1. polar orthorhombic (Pca21) ZrO2 with Nd on 6.25% of the cation sites and compensating vacancies on 1.56% of the O sites, (001) film at 0% biaxial strain, one quasi-random Zr30Nd2O63 cell: r2SCAN+rVV10 mean Bader charge on Nd atoms 2.20 e, mean Bader charge on Zr atoms 2.69 e, mean Bader charge on O atoms -1.35 e